First-principles data

compound & symmetry & system & method & remark & result \\
\hline
Sc2RhAu & P4/mmm & - & r²SCAN+rVV10 & - & formation enthalpy -0.95 eV atom⁻¹ \\
intermetallic ZrPd$_2$Mg & No. 225 & - & DFT (PBEsol) & - & lowest optical phonon frequency at Γ (imaginary shown as negative) 91.44 cm⁻¹ \\
Sr$_2$SnO$_2$SeS & No. 8 & - & r2SCAN meta-GGA & - & theoretical density 4.991 g cm⁻³; average nearest-neighbor distance ⟨d$_{NN}$⟩ 2.320 Å; lattice parameter along the a axis 12.16 Å; length of lattice vector b 3.891 Å; c-axis length 7.172 Å; angle between the a and c axes of the conventional cell 121.1 deg \\
Hg4Al & Immm & - & DFT (PBEsol) & - & formation enthalpy 0.07 eV atom⁻¹ \\
MgZn$_3$S$_3$Se & No. 38 & - & r2SCAN meta-GGA & - & lattice parameter along the a axis 3.905 Å; length of lattice vector b 7.822 Å; c-axis length 11.06 Å; theoretical density 3.888 g cm⁻³; average nearest-neighbor distance ⟨d$_{NN}$⟩ 2.358 Å; mean S–neighbor distance (4 nearest neighbors) 2.375 Å \\
InPS3Se & P1 & +3% uniaxial strain along [001], other dimensions held & HSE06 hybrid DFT & - & calculated band gap 3.18 eV \\
TeSe & No. 5 & - & DFT (PBEsol) & - & V/N 27.9 Å³/atom \\
Ba$_2$Sr$_2$AsSe$_2$I & No. 10 & - & MS2 & - & calculated band gap 0.70 eV \\
Ba2PtSe & R-3m & - & r2SCAN meta-GGA & without LO-TO splitting & highest phonon wavenumber at q = 0 (without LO–TO splitting) 124 cm⁻¹ \\
intermetallic PtAg$_3$ & No. 221 & +3% [111] uniaxial strain & HSEsol & - & calculated band gap 0.00 eV \\
zirconium vanadium gallium nitride Zr$_2$VGaN & No. 36 & - & optPBE-vdW & - & density of electronic states g(E) within roughly 0.4 eV on either side of the Fermi level 0.635 states/eV per atom; mixing enthalpy with respect to Cmcm Zr$_3$GaN and Cmcm V$_3$GaN 78.17 meV per atom \\
Al6N2PAs3 & P3m1 & - & DFT (PBEsol) & - & V/N 17.9 Å³/atom \\
CoNi3Ga4Ge4 & I-42m & - & DFT (PBEsol) & without LO-TO splitting & highest phonon wavenumber at q = 0 (without LO–TO splitting) 267 cm⁻¹ \\
CdGeN$_2$ & No. 122 & - & AFQMC & - & cohesive energy per atom 3.822 eV atom⁻¹ \\
Al$_3$AsSb$_2$ & No. 156 & -0.8% biaxial strain parallel to (0001) & DFT (PBEsol) & - & lowest optical phonon frequency at Γ (imaginary shown as negative) 44.05 cm⁻¹; Tr(κ$_L$)/3 at 300 K 27.75 W/m·K; in-plane (⊥ c) lattice thermal conductivity at 300 K 29.25 W/m·K; lattice thermal conductivity parallel to c (300 K) 24.75 W/m·K; average lattice thermal conductivity of the isotopically pure crystal at 300 K 28.16 W/m·K \\
strontium indium fluoride SrInF$_6$ & No. 225 & - & DFT (PBEsol) & - & formation enthalpy -2.58 eV atom⁻¹ \\